formula, system, functional, remark, result
V_O defect in the interface region of a-HfO2 on a-In2O3, "1.0 Å into the amorphous HfO2 from interface 1, at a site bonded to 3 Hf + 1 In", HSE06, one site in one model, net spin polarization N↑ − N↓ in charge state 0 0.00 μB; shortest Hf-In distance across the vacancy in charge state 0 3.21 angstrom
"single F atom on free-standing 1H-MoS2 (monolayer), two S vacancies, one per face, at the shortest possible distance", at the transition state for passing through, rev-vdW-DF2 on r2SCAN+rVV10 geometries, bonds of the sheet break open, "net spin magnetic moment μs 1 μB; magnitude of the strongest oppositely oriented atomic moment, PAW-sphere integration 0.79 μB; largest magnitude among the atomic moments, PAW sphere 0.85 μB"
V_Al near the Si3N4/Al0.25Ga0.75N interface on the polar faces of Al0.25Ga0.75N, "5.8 Å into the Al0.25Ga0.75N from interface 1, the metal face, (0001), of Al0.25Ga0.75N against Si3N4, at a site bonded to 4 N", HSE06, one site in one model; the defect moves or rebonds away from this site, "net spin polarization N↑ − N↓ in charge state +2 1 μB; smallest N-N interatomic distance across the vacant site (charge state +2) 1.42 angstrom; highest Hirshfeld atomic spin density, on N, q = +2 0.43 μB"
Si dangling bond (backed by two O and one Si) with added NH2 near the interface of SiO2 on Si0.75Ge0.25(110) strained to Si, 1.4 Å into the amorphous SiO2 from interface 1, HSE06, one site in one model, net spin polarization N↑ − N↓ in charge state 0 0.00 μB
atomic hydrogen (one atom) on free-standing pristine ML 1H-WS2, where it lands, rev-vdW-DF2 on r2SCAN+rVV10 geometries, -, net spin magnetic moment μs 1 μB
a P vacancy near the interface of Al2O3 on In-terminated InP(001), "1.9 Å into the InP from interface 2, the lower cation-terminated (001) face of InP against Al2O3, at a site bonded to 4 In", HSE06, one site in one model; the defect moves or rebonds away from this site, net spin polarization N↑ − N↓ in charge state +1 0.00 μB; smallest In-In interatomic distance across the vacant site (charge state +1) 2.98 angstrom
"a C dangling bond (backed by three C, a C on a Si site of the top layer) with Sb in place of the C near the interface of SiO2 on the polar faces of 4H-SiC (model 4)", "1.1 Å into the 4H-SiC from interface 1, the Si face, (0001), of 4H-SiC against SiO2", HSE06, one site in one model, "net spin polarization N↑ − N↓ in charge state +2 0.00 μB; minimum bond length at the Sb atom (Sb–C bond), charge state +2 2.025 angstrom; Q(Sb) from IAO analysis, charge state +2 1.52 e"
interstitial O near the interface of Al2O3 on Ga-terminated GaAs(001), "2.4 Å into the GaAs from interface 2, the lower cation-terminated (001) face of GaAs against Al2O3, bonded to 1 As + 1 Ga at charge 0, bonded to 4 Ga at charge -2", HSE06, one site in one model, "net spin polarization N↑ − N↓ in charge state 0 0.00 μB; minimum bond length at the O atom (O–As bond), charge state 0 1.764 angstrom; Q(O) from IAO analysis, charge state 0 -0.82 e"
V_O with added H near the a-La2O3/a-SiO2 interface, 3.1 Å into the amorphous La2O3 from interface 1, HSE06, one site in one model; the passivant doesn't stay bonded at the defect; its depth differs with its charge, "net spin polarization N↑ − N↓ in charge state +2 1 μB; minimum bond length at the H atom (H–O bond), charge state +2 0.980 angstrom; Q(H) from IAO analysis, charge state +2 0.32 e; highest Hirshfeld atomic spin density, on La, q = +2 0.29 μB"
interstitial O near the interface of Hf0.5Zr0.5O2/SiO2 on Si(001), "3.3 Å into the amorphous Hf0.5Zr0.5O2 from interface 3, the second interface of SiO2 with Hf0.5Zr0.5O2, bonded to 1 Hf + 2 Zr at charge -2", HSE06, one site in one model; the defect moves or rebonds away from this site, "net spin polarization N↑ − N↓ in charge state -2 0.00 μB; minimum bond length at the O atom (O–Zr bond), charge state -2 2.065 angstrom; Q(O) from IAO analysis, charge state -2 -0.78 e"
a regular Si-Si bond with added Cl near the interface of SiO2 on Si(001) (model 3), 1.6 Å into the Si from interface 1, HSE06, one site in one model; the passivant doesn't stay bonded at the defect; its depth differs with its charge, "net spin polarization N↑ − N↓ in charge state -1 0.00 μB; minimum bond length at the Cl atom (Cl–Si bond), charge state -1 2.317 angstrom; Q(Cl) from IAO analysis, charge state -1 -0.40 e"
nitrogen on the oxygen site with added hydrogen near the interface of a-Al2O3 on a-InGaZnO4, 6.5 Å into the amorphous InGaZnO4 from interface 1, HSE06, one site in one model, "net spin polarization N↑ − N↓ in charge state +1 1 μB; highest Hirshfeld atomic spin density, on N, q = +1 0.68 μB"